DFT results

## Pd substituted at the Ni position in non-crystalline Ni50Ta50, site average
r²SCAN results
remark: this method missed its lab check; a learned potential made the glass; only 2 sites gave a value; sites were chosen for an easy hop of the host's atom
activation energy of the vacancy hop relative to that of Ni itself (difference in barriers minus vacancy binding): -0.21 eV

## Re substituted at the Ni position in non-crystalline Ni50Zr50, site average
PBEsol on r²SCAN geometries results
remark: the same calculation in r2SCAN missed its lab check; a learned potential made the glass; only 1 site gave a value; sites were chosen for an easy hop of the host's atom
activation energy of the vacancy hop relative to that of Ni itself (difference in barriers minus vacancy binding): 0.29 eV

## Hf on Ni's site in amorphous Ni50Zr50, mean over sites
RPBE on r²SCAN geometries results
remark: the same calculation in r2SCAN missed its lab check; a learned potential made the glass; some hops differ from the host atom's; only 1 site gave a value; sites were chosen for an easy hop of the host's atom
activation energy of the vacancy hop relative to that of Ni itself (difference in barriers minus vacancy binding): -0.60 eV